Crystal & Symmetry & Theory & ion-clamped dielectric constant \\
\hline
tetragonal SnCsIBr$_2$ & P4/mbm & DFT (r2SCAN) & 6.50 \\